| Crystal | Symmetry | Case | Method | Remark | Result |
|---|---|---|---|---|---|
| MnFe$_5$CoGe | Pm | - | r2SCAN | - | formation energy -0.06 eV atom⁻¹ |
| Fe$_2$Ir$_5$Ni$_2$ | C2/m | (100) surface, 10.5 Å thick film | PET-OMat-S (machine-learned potential) | not the ground state | surface energy 3.10 J/m2 |
| K$_4$ThO$_4$ | C2/m | - | HSE06 | - | formation energy -2.06 eV atom⁻¹ |
| PdCuP$_2$O$_7$ | C2 | F replacing O (F$_\text{O}$) (site 3 of 4), on 1 of 21 sublattice sites | HSE06 | not the ground state | density of states N(E) averaged over approximately E$_F$ ± 0.4 eV 0.068 states/eV per atom; spin polarisation near the Fermi level -70.63 %; net magnetic moment of the simulation cell (spin only) 2 μB; maximum local spin moment 0.796 μB |
| AuAsTe | P$\bar{1}$ | - | HSE06 | - | density of states N(E) averaged over approximately E$_F$ ± 0.2 eV 0.267 states/eV per atom |
| ordered ZnS$_{0.5}$Se$_{0.5}$ | Cm | - | HISS | - | calculated largest energy gap near the Fermi level 3.019 eV; calculated occupied-unoccupied gap 3.019 eV |
| 2H-MoSSe | - | 2D slab, thickness 1 layer | LDA | doubtful | reciprocal of the direction-averaged inverse hole effective mass 5.549 m₀ |
| Ca2Pb4TeSe3S2 | Pmm2 | - | N12-SX | - | median optical transition energy E$_{med}$ 3.800 eV |
| Cu10Sn3 | P63/m | Li substituting for Cu (site 1 of 4), 1 in 20 | HSE06 | - | ΔE$_{sub}$ -0.74 eV |
| Pd$_3$Ge | I4/mcm | - | TPSS | - | density of states N(E) averaged over approximately E$_F$ ± 0.4 eV 0.336 states/eV per atom |
| NaMg$_2$AlS$_4$ | I$\bar{4}$2m | In replacing Al (In$_\text{Al}$), on 1 of 8 sublattice sites | MACE-MPA-0+D3(BJ) (machine-learned potential) | - | ΔE$_{sub}$ 1.56 eV |
| ordered TiSnS$_{0.5}$Se$_{3.5}$ | P1 | neutral Se vacancy (V$_\text{Se}$) (site 4 of 5), 36 atoms/cell | rVV10 | - | density of states N(E) averaged over approximately E$_F$ ± 0.4 eV 0.346 states/eV per atom |